Q: What does HSE06-D3(BJ)//r2SCAN+rVV10 give for the etch step (*O)SiF3 + CH2F2(g) → *OCH2F + SiF4(g) (CH2F2 breaking the last Si-O back bond; once the site has reacted with 1 HF) on α-quartz SiO2(0001) with a silanol number of 9.7 OH/nm² (all geminal) (supercell cross-section 1.44 nm²)?
A: The computed E_gap (thin slab, incl. surface states, before reaction) is 7.45 eV, the highest occupied level of the slab relative to the vacuum level before reaction is -9.12 eV, the slab LUMO energy vs. vacuum before the reaction step is -1.67 eV, the computed electronic band gap of the thin slab model at the end of the step, including surface states, with any evolved gas removed is 7.47 eV, the highest occupied energy level of the slab relative to vacuum after the reaction step and removal of any gaseous product is -8.96 eV and the bottom of the slab's unoccupied states relative to vacuum at the end of the step, with any evolved gas removed is -1.50 eV.